Computed values

| formula | symmetry | system | theory | remark | result |
|---|---|---|---|---|---|
| baddeleyite-type hafnia | - | Nb-on-Hf substitution adjacent to a Sc-on-Hf substitution, charge +1, spin 1/2, about C1 symmetry, nucleus: O with 3 Hf at 2.05 to 2.20 Å, 2.61 Å from the atom with the most spin | HSE06 | - | ¹⁷O isotropic hyperfine coupling constant -16.4 MHz; ¹⁷O dipolar hyperfine coupling T (A∥ = a_iso + 2T) -13.9 MHz; e²qQ/h for ¹⁷O -1.89 MHz; EFG asymmetry parameter η 0.80; site spin magnetisation (Voronoi-cell integration) 0.080 electrons; s contribution to the site's PAW-sphere spin magnetisation 0.003 electrons |
| alpha-aluminum oxide | R-3c, no. 167 | Ag in an interstitial position, charge 0, spin 1/2, about C3 symmetry, nucleus: O with 3 Al at 1.80 to 1.90 Å and 1 Ag at 2.22 Å, 2.46 Å from the atom with the most spin, mean of 3 alike | r2SCAN on HSE06 geometries | this charge is never the stable one; in a test radical the isotropic part was over 25% off the all-electron value | ¹⁷O isotropic hyperfine coupling constant -152 MHz; ¹⁷O dipolar hyperfine coupling T (A∥ = a_iso + 2T) -15.8 MHz |